Calculations on the reaction O-H* + Sn(iPr)(NMe2)3 → O-Sn(iPr)(NMe2)2* + HNMe2 (first ligand exchange) on low-cristobalite SiO₂(101) carrying 4.9 single (Q³) SiOH groups per 100 Å² (in-plane supercell area of 1.63 nm²) with rev-vdW-DF2//r2SCAN+rVV10 (remark: not checked against measurements) yield an adsorption energy before reaction (negative if bound) of -1.33 eV and a reaction energy (from the separated reactants to the separated products, at the best site found) of -1.55 eV.

Calculations on the etch step (*Si)GeH2Cl + H2O(g) → *SiH + GeH2Cl(OH)(g) (H2O breaking the last Ge-Si back bond) on Si(111) with a single hydrogen atom chemisorbed on each first-layer silicon atom (simulation cell of 1.15 nm²) with HSE06-D3(BJ)//r2SCAN+rVV10 (remark: not checked against measurements) yield an adsorption energy before reaction (negative if bound) of -0.23 eV, a reaction energy (from the separated reactants to the separated products) of 0.51 eV, a reaction energy (from the separated reactants to the adsorbed products, before desorption) of 0.23 eV and a desorption energy of the gaseous product of 0.28 eV.

Calculations on the reaction N-H* + AlMeCl2 → N-AlCl2* + CH4 (first ligand exchange) on β-Si₃N₄(0001) with NH₂ at 6.0 × 10¹⁴ cm⁻² and NH at 6.0 × 10¹⁴ cm⁻² (in-plane supercell area of 1.50 nm²) with HSE06-D3(BJ)//r2SCAN+rVV10 (remark: not checked against measurements) yield an adsorption energy before reaction (negative if bound) of -2.21 eV, a reaction energy (from the separated reactants to the separated products) of -1.39 eV, a reaction energy (from the separated reactants to the separated products, at the best site found) of -2.61 eV, a reaction energy (from the separated reactants to the adsorbed products, before desorption) of -1.58 eV and a desorption energy of the gaseous product of 0.19 eV.

With HSE06-D3(BJ)//r2SCAN+rVV10, we obtain for the reaction NH3(g) → NH2* + H* (dissociative adsorption) at the two atoms of one dimer (bare Ge and bare Ge) on Ge(001)-(2×1) with all other surface sites capped by Cl (A = 2.56 nm² per surface cell) (remark: not checked against measurements) an adsorption energy before reaction (negative if bound) of -1.84 eV and a reaction energy (from the separated reactants to the product) of -1.20 eV.